First-principles data

Q: What does HSE give for an Al atom (bonded to 4 O at 1.70 to 1.94 Å; 3.1 Å from the defect's centre; 0.3 Å into the amorphous InGaZn4O7 from the interface) at an O vacancy (charge +2; 1.0 Å into the amorphous InGaZn4O7 from the interface) in a stack of amorphous InGaZn4O7 capped with amorphous Al2O3 (remark: one small model of the interface; includes a wider rearrangement of the stack)?
A: The intrinsic-atomic-orbital (IAO) charge of Al (ground state) is 1.32 e.

Q: What does HSE give for an Al atom (bonded to 5 O at 1.78 to 1.98 Å; 6.4 Å from the defect's centre; 2.1 Å into the amorphous Al2O3 from the interface) at interstitial H (charge -1; 2.3 Å into the amorphous HfO2 from the interface) in a stack of amorphous Al2O3 capped with amorphous HfO2 (remark: one small model of the interface)?
A: The intrinsic-atomic-orbital (IAO) charge of Al (ground state) is 1.30 e.

Task: estimate the HSE result for an Al atom (bonded to 3 O at 1.79 to 1.89 Å and 1 Al at 2.73 Å; 1.5 Å from the defect's centre; 2.1 Å into the amorphous Al2O3 from the interface) at an O vacancy (charge 0; 2.6 Å into the amorphous Al2O3 from the interface) in a stack of amorphous SiO2 capped with amorphous Al2O3 (remark: one small model of the interface).
Answer: intrinsic-atomic-orbital (IAO) charge of Al (ground state) 0.89 e

Task: estimate the HSE06 on HSE06+D3(BJ) geometries result for an Al atom (bonded to 4 O at 1.87 to 1.94 Å and 1 Sn at 2.66 Å; 1.3 Å from the defect's centre; 0.6 Å into the amorphous Al2O3 from the interface) at a regular Sn-Al bond with added H (charge +1; 0.3 Å into the SnO from the interface) in a stack of a-Al2O3-coated SnO(001) (remark: one small model of the interface; the passivant doesn't stay bonded at the defect; the named bond stays whole, and another breaks).
Answer: intrinsic-atomic-orbital (IAO) charge of Al (ground state) 1.04 e